First-principles data

We ran HSE06-D3(BJ)//r2SCAN+rVV10 with a ωB97M-V cluster correction on the reaction O-Al(NMe2)2* + H2O → O-Al(NMe2)(OH)* + HNMe2 (co-reactant's ligand exchange; following O-H* + Al(NMe2)3 → O-Al(NMe2)2* + HNMe2; the grafted Al is bonded to one O and one OH of the surface) on α-cristobalite SiO2(101) with a single-silanol surface concentration of 4.9 × 10¹⁴ cm⁻² (periodic cell with a 1.63 nm² cross section) (remark: not checked against measurements; includes a rearrangement of the surface) and found that its initial-state adsorption energy ΔE_ads (negative if energetically favourable) is -0.74 eV. When the etch step (*N)2(*NH)SiF + HF(g) → (*N)2SiF2···*NH2 (HF adding across the Si-N back bond (to *NH)) on amorphous Si3N4 with 4.3 F and 4.3 NH per nm² (at the Si that starts bonded to F at 1.59, N at 1.69, N at 1.80 and N at 1.84 Å, 1.16 nm² cell) is calculated with HSE06-D3(BJ)//r2SCAN+rVV10 (remark: not checked against measurements; one patch of a glass that a learned potential made; one site of one small amorphous model; the surface is metastable, as it has a lower form), the binding energy of the reactant to the surface (negative if bound) is -0.47 eV.